Pt3Mn4 (R3)
functional: HSE12s
remark: not the ground state
net spin moment: 2.68 μB/atom

Tl14Mn2O9 (P3)
functional: PBE+U
net spin moment: 0.00 μB/atom